r2SCAN gives TcK3O4 (space group Pmn21) an average K Bader charge of 0.85 e, an average Tc Bader charge of 1.95 e and an average O Bader charge of -1.12 e.

r2SCAN gives GaZn2Rh3 (space group P-3m1) an average Rh Bader charge of -0.54 e, an average Zn Bader charge of 0.49 e and an average Ga Bader charge of 0.64 e.

r2SCAN+rVV10 predicts that La3SbSe2 (space group P-3m1) has an average La Bader charge of 1.56 e, an average Sb Bader charge of -1.66 e and an average Se Bader charge of -1.51 e.

r2SCAN predicts that ZrNi2Ga3 (space group P6/mmm) has an average Zr Bader charge of 1.60 e, an average Ni Bader charge of -0.61 e and an average Ga Bader charge of -0.13 e.

r2SCAN predicts that Na6Po2O (space group P-3m1) has an average Na Bader charge of 0.82 e, an average Po Bader charge of -1.64 e and an average O Bader charge of -1.65 e.

r2SCAN gives Al3Rh4Zr (space group R-3m) an average Zr Bader charge of 1.70 e, an average Rh Bader charge of -1.83 e and an average Al Bader charge of 1.88 e.

r2SCAN gives ZrSr6O8 (space group Fm-3m) an average Sr Bader charge of 1.56 e, an average Zr Bader charge of 2.58 e and an average O Bader charge of -1.49 e.

r2SCAN+U+rVV10 gives Fe2K3Cl9 (space group P-3m1) an average K Bader charge of 0.89 e, an average Fe Bader charge of 1.65 e and an average Cl Bader charge of -0.66 e.